{"formula": "TiNb2Au2", "sg": "I4mm", "case": "pair: Nb Ti", "xc": "PET-MAD, in a cluster expansion on structures that the potential relaxed and DFT didn't", "E_ord (MLIP-CE) [meV per atom]": 29}